crystal  symmetry  case  theory  result
PtSi3 (platinum silicide)  I4mm  -  DFT (r2SCAN)  magnetic moment per atom 0.00 μB/atom
Li10Fe6V(PO4)8  P1  -  r2SCAN+U  theoretical density 3.42 g/cm3; energy above the lowest-energy combination of other phases 22 meV/atom
NaLiGe2 (sodium lithium germanide)  I-42d  spin-unpolarized  DFT (r2SCAN)  average volume per atom 27.6 Å^3/atom
Cd6BeCoCr16S32  Pmm2  -  DFT (r2SCAN)  shear modulus 38 GPa; modulus of elasticity 100 GPa